{"compound": "bare (0001) face of alpha-phase Al2O3", "system": "reaction AlCl3(DME)* + 3 H* (on O) → Al vacancy holding 3 H + AlCl3(DME)(g) (DME = 1,2-dimethoxyethane) at a top Al atom (originally bonded to 3 O), 1.37 nm² cell", "method": "HSE06-D3(BJ)//r2SCAN+rVV10", "remark": "not checked against measurements; a state may be metastable", "desorption energy of the etch product [eV]": 3.80}
{"compound": "five-coordinate site of α-AlF3(01-12)", "system": "reaction Al(SCH3)3* → Al vacancy + Al(SCH3)3(g) at a top Al atom (originally bonded to 5 F), 1.92 nm² cell", "method": "r2SCAN+rVV10", "remark": "not checked against measurements; a state may be metastable", "desorption energy of the etch product [eV]": 4.00}
{"compound": "SnF4(001) slab", "system": "reaction Sn(PEt3)2* + 4 F* → Sn vacancy + SnF4(PEt3)2(g) at a top Sn atom (originally bonded to 6 F), 1.65 nm² cell", "method": "rev-vdW-DF2//r2SCAN+rVV10", "remark": "not checked against measurements; a state may be metastable", "desorption energy of the etch product [eV]": 3.12}